First-principles data

With DD-r2SCANH, we obtain for tetragonal ZnLiPO4 (I-4) (+0.5% uniaxial strain along [100]) a calculated band-gap energy of 8.67 eV.

In experiments on BeO (P63mc), the band gap is 10.6 eV. With GW (G₀W₀@HSE06), we obtain for wurtzite BeO (P63mc) a calculated band-gap energy of 11.22 eV.